First-principles data

* monoclinic MnMo2V6(010) (C2/m), 8.5 Å thick film: MS-B86bl E_vac − EF 4.7 eV
* monoclinic Mo5W7(100) (C2/m), 13.3 Å thick film: HSE12s E_vac − EF 4.7 eV
* orthorhombic IrPTe(100) (Pmn2_1), 9.6 Å thick film: GGA-PBEsol E_vac − EF 4.9 eV
* orthorhombic Ga4Y(100) (Imma), 6.6 Å thick film: r²SCAN E_vac − EF 3.9 eV
* orthorhombic BaPtZn3(010) (Cmc2_1), 18.0 Å thick film: HISS (remark: doubtful: the cells may differ in a second way, such as a distortion that only some of them made, so their differences needn't come from the stated change) E_vac − EF 2.8 eV
* tetragonal Nb2Ti3(001) (I4/mmm), 21.8 Å thick film: rev-vdW-DF2 E_vac − EF 3.6 eV
* hexagonal SiTi2(11-20) (P6_3/mmc), 8.8 Å thick film: mBEEF E_vac − EF 4.3 eV
* UFe4Sn2 (P42/mnm), (100) surface, 7.1 Å film: GGA-PBEsol E_vac − EF 4.2 eV
* tetragonal AuMg4Pd5(110) (P4/mmm), 9.1 Å thick film: HSE E_vac − EF 4.1 eV
* rhombohedral BaInRh2(10-10) (R-3m), 4.0 Å thick film: r2SCAN+SOC E_vac − EF 3.1 eV
* rhombohedral AsSn2Te(11-20) (R-3m), 4.2 Å thick film: r²SCAN E_vac − EF 4.7 eV
* rhombohedral Cu2InIrSc4(11-20) (R-3m), 4.6 Å thick film: r²SCAN E_vac − EF 3.4 eV